DFT results

Q: What does DFT-PBEsol give for an O dopant on a S site complexed with a Cl dopant on a S site in 2H-MoS2 [#194] (2H structure with measured lattice constants, Cs-symmetric defect in charge state 0)?
A: The ⟨d(O–Mo)⟩ over 3 Mo neighbors of the defect O is 2.044 Å.